Calculated properties

Mg substituting for Si at the C-core basal-plane 90° Shockley partial in hexagonal SiC (P63mc, hexagonal) (4H polytype, Burgers vector 1/3⟨1-100⟩, line along ⟨11-20⟩, glide plane (0001), core structure: glide set, with the single-period reconstruction, one defect per 12.3 Å of line) was studied in r²SCAN (remark: not checked against measurements), where its Fermi level above the bulk VBM at which the defect at the core changes between charge states 0 and -1 equals 1.03 eV, its Fermi level above the bulk VBM at which the defect at the core changes between charge states -1 and -2 equals 1.24 eV, its (+1/0) transition level above the bulk valence band maximum for the defect in bulk material equals 0.06 eV, its (0/-1) transition level above the bulk valence band maximum for the defect in bulk material equals 0.43 eV and its (-1/-2) transition level above the bulk valence band maximum for the defect in bulk material equals 0.89 eV.